| compound | space group | case | functional | remark | result |
|---|---|---|---|---|---|
| α-aluminium | - | +2% biaxial strain parallel to (001), zero out-of-plane strain | MACE-MPA-0 (machine-learned potential) | - | energy relative to the unstrained cell 7.119 meV/atom; mean in-plane stress, positive in tension 3.327 GPa |
| wurtzite aluminium arsenide | - | -3% biaxial strain parallel to (10-10), zero out-of-plane strain | SevenNet-l3i5+D3(BJ) (machine-learned potential) | - | energy relative to the unstrained cell 23.47 meV/atom; mean in-plane stress, positive in tension -5.887 GPa |
| LaNi3 | R-3m, No. 166 | +2% uniaxial strain parallel to [1-100] | PET-OMat-S (machine-learned potential) | - | energy relative to the unstrained cell 1.886 meV/atom; uniaxial stress, positive in tension 1.997 GPa |
| Zr2CrB2 | P4/mbm | +3% biaxial strain in the (001) plane, other dimensions held | PET-OMat-S (machine-learned potential) | not the ground state | energy relative to the unstrained cell 27.73 meV/atom; mean in-plane stress, positive in tension 10.45 GPa |
| GeSiO4 | C2 | -1.5% uniaxial strain along [001] | rigid-ion Morse (force field) | - | energy relative to the unstrained cell 0.386 meV/atom; uniaxial stress, positive in tension -0.518 GPa |
| ordered Cd0.5Hg0.5Te | P3m1, No. 156 | ε_biax = -1% in the (0001) plane | TPSS | - | energy relative to the unstrained cell 1.479 meV/atom; mean in-plane stress, positive in tension -0.664 GPa |
| ordered Ba0.5Sr0.5TiO3 | Cm, No. 8 | ε_biax = +1.6% in the (010) plane | DFT (PBEsol) | - | energy relative to the unstrained cell 5.200 meV/atom; mean in-plane stress, positive in tension 4.223 GPa |
| tantalum monophosphide | I4_1md, No. 109 | -0.8% uniaxial strain parallel to [100] | PET-OMAD-S (machine-learned potential) | - | energy relative to the unstrained cell 0.674 meV/atom; uniaxial stress, positive in tension -1.804 GPa |
| YSc2N3 | P-3m1, No. 164 | -1.6% uniaxial strain parallel to [1-100] | DFT (PBEsol) | - | energy relative to the unstrained cell 3.442 meV/atom; uniaxial stress, positive in tension -5.692 GPa |
| Pb2SnSeTe2 | Imm2, No. 44 | ε_biax = -0.8% in the (010) plane | CHGNet 0.3.0 (machine-learned potential) | - | energy relative to the unstrained cell 0.542 meV/atom; mean in-plane stress, positive in tension -0.312 GPa |
| 2H-tungsten(IV) selenide | - | ε_biax = -2% in the (0001) plane | PET-OMat-S+D3(BJ) (machine-learned potential) | - | energy relative to the unstrained cell 11.51 meV/atom; mean in-plane stress, positive in tension -4.745 GPa |
| Ti4CN3 | C2/m | +0.75% biaxial strain in the (001) plane | MACE-MPA-0 (machine-learned potential) | - | energy relative to the unstrained cell 2.018 meV/atom; mean in-plane stress, positive in tension 4.407 GPa |